Computed values

Crystal  Space group  Case  Method  Volume per atom [Å³ per atom]
HfTaN2  Amm2  +1% uniaxial strain along [001]  PET-OMat-S (machine-learned potential)  11.2
In2Ga3P3As2  Cm, #8  biaxial ε_∥ = -1.5%, (100) plane  PET-OMAD-S+D3(BJ) (machine-learned potential)  22.0
GeSi3  P3m1, #156  +1.6% axial strain in the [0001] direction  PBEsol  21.0
Sn2Te2SeS  Pm, #6  -  r²SCAN  30.0